DFT results

Crystal; Method; Closest Ta(ads)–Si(surf) contact [Å]; Shortest bond between an Ta atom of the adsorbate and an Ta atom of the surface [Å]; Closest O(ads)–Si(surf) contact [Å]; Closest O(ads)–Ta(surf) contact [Å]; Maximum Ta-O bond length within the adsorbate [Å]; Maximum C-O bond length within the adsorbate [Å]
Ta(CH3O)5 adsorbed on Si-terminated TaSi2(10-12); rev-vdW-DF2; 2.74; 2.98; 1.78; 2.18; 2.26; 1.45